Simulation summary

Crystal & Symmetry & Theory & B$_{0}$ [GPa] \\
\hline
ordered Mg$_{0.5}$Zn$_{0.5}$O & Pmn2$_{1}$ & DFT-PBEsol & 133 \\